LAK predicts that Al_Hf in the TiN(001)/m-HfO2(010)/TiN(001) stack with 3.7 excess O per nm² (N = 9.4×10¹³ cm⁻², m-HfO2 site coordinated to 6 O, 3.3 Å from the electrode's outermost plane at interface 1) (remark: one site in one model) has a number of Bader electrons that the electrode gains from the defect of -0.39 and a Bader charge of the Al atom of 2.60 e.